First-principles data

[DFT (PBEsol)] CaLaZn2As2 [P-3m1]: resistivity times mean free path, ρλ (along c) = 17.62 10⁻¹⁶ Ω m², Poisson's ratio (Hill average) = 0.225, longitudinal speed of sound in a polycrystal = 4.425 km/s, transverse speed of sound in a polycrystal = 2.637 km/s, elastic Debye temperature = 311.9 K